{"compound": "amorphous Al2O3 with 7.2 × 10¹⁴ F atoms/cm²", "system": "tetrakis(dimethylamido)hafnium adsorbed on a full inhibitor layer of (dimethylamino)trimethylsilane (bound by SiMe3(NMe2) → SiMe3(NMe2)*; 0.9 per nm²), cell footprint 1.11 nm²", "method": "r²SCAN+rVV10", "remark": "crowded by its periodic images; one patch of a glass that a learned potential made; the slab has a lower form", "minimum interatomic distance between Hf of the adsorbed molecule and F of the substrate surface [Å]": 2.34, "z(Hf, precursor) − z(top heavy atom, undisturbed layer) [Å]": -1.1, "net Bader charge on the adsorbed molecule [e]": 0.03}